Simulation summary

NbTaSr₂N₂O₄ (space group P4cc), at a pressure of 2.5 GPa
functional: r2SCAN+rVV10
me*: 0.56 m_0

CFN (space group Imm2), at a pressure of 1 GPa
functional: DFT (LDA)
volume: 13.2 Å³ per atom